DFT results

HSE06@PBE predicts that a sheet of B2O3 (R-3c) (4 layers) has an electron affinity of 1.87 eV.